Computed values

ωB97M-V//r2SCAN+rVV10 predicts that the reaction O-H* + AlMe3 → O-AlMe2* + CH4 (first ligand exchange) on α-quartz SiO2(0001) with 9.7 geminal silanols per nm² (1.44 nm² cell) (remark: r2SCAN+rVV10 missed its lab check on barriers) has an activation barrier (from the adsorbed state) of 0.80 eV, a transition-state energy (relative to the separated reactants) of -0.19 eV, a reverse barrier (from the adsorbed products) of 1.96 eV and an overall barrier (largest rise from any state to a later one, desorption included) of 0.80 eV.